Computed values

When Mn2RhZn (space group F-43m) is calculated with DFT-r2SCAN, the unscreened plasma energy of free electrons is 3.57 eV, the lowest plasmon is 14.00 eV, the sunlight absorbed by an opaque piece is 44 %, the daylight through a 10 nm film is 20 % and the mean interband ε2 from 800 to 2500 nm is 33. When AlErZn (space group P63/mmc) is calculated with DFT-r2SCAN, the unscreened plasma energy of free electrons is 4.78 eV, the least unscreened plasma energy over polarisations is 4.46 eV, the lowest plasmon is 14.13 eV, the plasmonic quality −ε1/ε2 at 633 nm is 0.40, the sunlight absorbed by an opaque piece is 43 % and the daylight through a 10 nm film is 43 %. We ran DFT-r2SCAN on BiPt2Y2 (space group P4/mbm) and found that its unscreened plasma energy of free electrons is 4.76 eV, its least unscreened plasma energy over polarisations is 3.69 eV, its lowest plasmon is 10.12 eV, its plasmonic quality −ε1/ε2 at 633 nm is 0.34, its sunlight absorbed by an opaque piece is 38 % and its daylight through a 10 nm film is 25 %. When GaNiSn (space group F-43m) is calculated with DFT-r2SCAN, the unscreened plasma energy of free electrons is 7.35 eV, the lowest plasmon is 14.93 eV, the sunlight absorbed by an opaque piece is 34 %, the daylight through a 10 nm film is 16 % and the mean interband ε2 from 800 to 2500 nm is 13. We ran DFT-r2SCAN on InPdPt2 (space group P21/m) and found that its unscreened plasma energy of free electrons is 5.12 eV, its least unscreened plasma energy over polarisations is 4.64 eV, its plasmonic quality −ε1/ε2 at 633 nm is 0.44, its sunlight absorbed by an opaque piece is 35 %, its daylight through a 10 nm film is 26 % and its width of hyperbolic range is 0.00 eV. We ran r2SCAN+rVV10 on BaBiIn3 (space group I4mm) and found that its unscreened plasma energy of free electrons is 3.88 eV, its least unscreened plasma energy over polarisations is 3.44 eV, its lowest plasmon is 10.24 eV, its plasmonic quality −ε1/ε2 at 633 nm is 0.18, its sunlight absorbed by an opaque piece is 38 % and its daylight through a 10 nm film is 20 %. When GaGe2Pd8 (space group C2/m) is calculated with DFT-r2SCAN, the unscreened plasma energy of free electrons is 4.81 eV, the least unscreened plasma energy over polarisations is 4.18 eV, the plasmonic quality −ε1/ε2 at 633 nm is 0.18, the sunlight absorbed by an opaque piece is 38 %, the daylight through a 10 nm film is 27 % and the width of hyperbolic range is 0.00 eV. We ran DFT-r2SCAN on Fe4NiGe2 (space group R-3m) and found that its unscreened plasma energy of free electrons is 5.72 eV, its least unscreened plasma energy over polarisations is 4.95 eV, its lowest plasmon is 19.19 eV, its plasmonic quality −ε1/ε2 at 633 nm is 0.10, its sunlight absorbed by an opaque piece is 40 % and its daylight through a 10 nm film is 25 %. When AgMg3Zn (space group Pmmn) is calculated with DFT-r2SCAN, the unscreened plasma energy of free electrons is 6.89 eV, the least unscreened plasma energy over polarisations is 6.28 eV, the lowest plasmon is 10.52 eV, the plasmonic quality −ε1/ε2 at 633 nm is 1.3, the sunlight absorbed by an opaque piece is 20 % and the daylight through a 10 nm film is 19 %. We ran DFT-r2SCAN on OPY2 (space group Pmmn) and found that its unscreened plasma energy of free electrons is 2.35 eV, its least unscreened plasma energy over polarisations is 0.23 eV, its lowest plasmon is 0.80 eV, its interband onset is 0.75 eV, its width of clear window above plasmon is 0.00 eV and its sunlight absorbed by an opaque piece is 68 %. We ran DFT-r2SCAN on Fe2Ni7 (space group P-62m) and found that its unscreened plasma energy of free electrons is 5.71 eV, its least unscreened plasma energy over polarisations is 5.05 eV, its plasmonic quality −ε1/ε2 at 633 nm is 0.35, its sunlight absorbed by an opaque piece is 32 %, its daylight through a 10 nm film is 16 % and its width of hyperbolic range is 0.00 eV. When Al8CaCu4 (space group I4/mmm) is calculated with DFT-r2SCAN, the unscreened plasma energy of free electrons is 4.60 eV, the lowest plasmon is 15.76 eV, the plasmonic quality −ε1/ε2 at 633 nm is 0.12, the sunlight absorbed by an opaque piece is 32 %, the daylight through a 10 nm film is 10 % and the width of hyperbolic range is 0.00 eV. When Mg5Rh4In (space group P4/mmm) is calculated with DFT-r2SCAN, the unscreened plasma energy of free electrons is 5.71 eV, the least unscreened plasma energy over polarisations is 4.48 eV, the lowest plasmon is 7.57 eV, the plasmonic quality −ε1/ε2 at 633 nm is 0.67, the sunlight absorbed by an opaque piece is 30 % and the daylight through a 10 nm film is 29 %. When Au4Ga3Sn3 (space group P3m1) is calculated with DFT-r2SCAN, the unscreened plasma energy of free electrons is 5.76 eV, the least unscreened plasma energy over polarisations is 4.93 eV, the lowest plasmon is 13.26 eV, the plasmonic quality −ε1/ε2 at 633 nm is 0.77, the sunlight absorbed by an opaque piece is 24 % and the daylight through a 10 nm film is 14 %. We ran DFT-r2SCAN on SrCaMg4 (space group F-43m) and found that its unscreened plasma energy of free electrons is 4.78 eV, its lowest plasmon is 9.73 eV, its plasmonic quality −ε1/ε2 at 633 nm is 2.6, its sunlight absorbed by an opaque piece is 22 %, its daylight through a 10 nm film is 53 % and its mean interband ε2 from 800 to 2500 nm is 36. We ran DFT-r2SCAN on AlRh2Zr (space group P4/mmm) and found that its unscreened plasma energy of free electrons is 5.54 eV, its least unscreened plasma energy over polarisations is 4.95 eV, its lowest plasmon is 15.13 eV, its sunlight absorbed by an opaque piece is 42 %, its daylight through a 10 nm film is 23 % and its width of hyperbolic range is 0.00 eV. We ran DFT-r2SCAN on VNiRhGa (space group I-4m2) and found that its unscreened plasma energy of free electrons is 3.11 eV, its least unscreened plasma energy over polarisations is 2.57 eV, its lowest plasmon is 15.26 eV, its sunlight absorbed by an opaque piece is 43 %, its daylight through a 10 nm film is 14 % and its width of hyperbolic range is 0.00 eV. We ran DFT-r2SCAN on Au6CaMg (space group Pmm2) and found that its unscreened plasma energy of free electrons is 6.28 eV, its least unscreened plasma energy over polarisations is 5.79 eV, its plasmonic quality −ε1/ε2 at 633 nm is 1.7, its sunlight absorbed by an opaque piece is 24 %, its daylight through a 10 nm film is 40 % and its width of hyperbolic range is 0.00 eV. We ran DFT-r2SCAN on AgAuZr6 (space group Pm-3) and found that its unscreened plasma energy of free electrons is 3.82 eV, its lowest plasmon is 15.55 eV, its plasmonic quality −ε1/ε2 at 633 nm is 0.60, its sunlight absorbed by an opaque piece is 33 %, its daylight through a 10 nm film is 21 % and its mean interband ε2 from 800 to 2500 nm is 48. When BaAuGe2 (space group Cmcm) is calculated with DFT-r2SCAN, the unscreened plasma energy of free electrons is 3.13 eV, the least unscreened plasma energy over polarisations is 1.02 eV, the lowest plasmon is 11.67 eV, the sunlight absorbed by an opaque piece is 55 %, the daylight through a 10 nm film is 33 % and the width of hyperbolic range is 0.45 eV. We ran DFT-r2SCAN on Ga5GeRh6 (space group Cmmm) and found that its unscreened plasma energy of free electrons is 5.31 eV, its least unscreened plasma energy over polarisations is 4.56 eV, its lowest plasmon is 19.96 eV, its sunlight absorbed by an opaque piece is 44 %, its daylight through a 10 nm film is 27 % and its width of hyperbolic range is 0.00 eV. We ran DFT-r2SCAN on B7Nb3V (space group Cmcm) and found that its unscreened plasma energy of free electrons is 3.71 eV, its least unscreened plasma energy over polarisations is 3.24 eV, its lowest plasmon is 23.20 eV, its plasmonic quality −ε1/ε2 at 633 nm is 0.18, its sunlight absorbed by an opaque piece is 36 % and its daylight through a 10 nm film is 21 %. When Pd6CuZn (space group P4/mmm) is calculated with DFT-r2SCAN, the unscreened plasma energy of free electrons is 6.25 eV, the plasmonic quality −ε1/ε2 at 633 nm is 0.63, the sunlight absorbed by an opaque piece is 28 %, the daylight through a 10 nm film is 24 %, the width of hyperbolic range is 0.00 eV and the mean interband ε2 from 800 to 2500 nm is 34. When CaPd3Sb (space group Imma) is calculated with DFT-r2SCAN, the unscreened plasma energy of free electrons is 3.74 eV, the least unscreened plasma energy over polarisations is 3.02 eV, the lowest plasmon is 10.61 eV, the plasmonic quality −ε1/ε2 at 633 nm is 0.34, the sunlight absorbed by an opaque piece is 41 % and the daylight through a 10 nm film is 28 %. When B2Ir3Na (space group P6/mmm) is calculated with DFT-r2SCAN, the unscreened plasma energy of free electrons is 5.49 eV, the least unscreened plasma energy over polarisations is 4.81 eV, the lowest plasmon is 8.50 eV, the plasmonic quality −ε1/ε2 at 633 nm is 0.15, the sunlight absorbed by an opaque piece is 43 % and the daylight through a 10 nm film is 48 %. We ran DFT-r2SCAN on CuPdTi (space group Pnma) and found that its unscreened plasma energy of free electrons is 3.39 eV, its least unscreened plasma energy over polarisations is 3.01 eV, its lowest plasmon is 11.98 eV, its sunlight absorbed by an opaque piece is 48 %, its daylight through a 10 nm film is 22 % and its width of hyperbolic range is 0.00 eV. When CaRu4B4 (space group P42/n) is calculated with DFT-r2SCAN, the unscreened plasma energy of free electrons is 2.24 eV, the least unscreened plasma energy over polarisations is 2.02 eV, the lowest plasmon is 20.91 eV, the sunlight absorbed by an opaque piece is 49 %, the daylight through a 10 nm film is 23 % and the width of hyperbolic range is 0.00 eV. When C2PTi4 (space group Cmcm) is calculated with DFT-r2SCAN, the unscreened plasma energy of free electrons is 2.73 eV, the least unscreened plasma energy over polarisations is 2.26 eV, the lowest plasmon is 20.59 eV, the sunlight absorbed by an opaque piece is 48 %, the daylight through a 10 nm film is 29 % and the width of hyperbolic range is 0.00 eV. We ran DFT-r2SCAN on AlGeTi (space group P4/nmm) and found that its unscreened plasma energy of free electrons is 3.22 eV, its least unscreened plasma energy over polarisations is 1.96 eV, its lowest plasmon is 17.36 eV, its sunlight absorbed by an opaque piece is 50 %, its daylight through a 10 nm film is 21 % and its width of hyperbolic range is 0.00 eV. When Ag2InGa6 (space group C2/m) is calculated with DFT-r2SCAN, the unscreened plasma energy of free electrons is 6.83 eV, the least unscreened plasma energy over polarisations is 6.00 eV, the lowest plasmon is 12.19 eV, the plasmonic quality −ε1/ε2 at 633 nm is 1.0, the sunlight absorbed by an opaque piece is 19 % and the daylight through a 10 nm film is 11 %. When AgCu5S4 (space group Pmmn) is calculated with DFT-r2SCAN, the unscreened plasma energy of free electrons is 2.84 eV, the least unscreened plasma energy over polarisations is 1.30 eV, the lowest plasmon is 1.89 eV, the width of clear window above plasmon is 0.00 eV, the sunlight absorbed by an opaque piece is 65 % and the daylight through a 10 nm film is 81 %. We ran DFT-r2SCAN on AgGaSn (space group P4/nmm) and found that its unscreened plasma energy of free electrons is 7.97 eV, its least unscreened plasma energy over polarisations is 5.88 eV, its lowest plasmon is 12.61 eV, its plasmonic quality −ε1/ε2 at 633 nm is 1.2, its sunlight absorbed by an opaque piece is 18 % and its daylight through a 10 nm film is 15 %.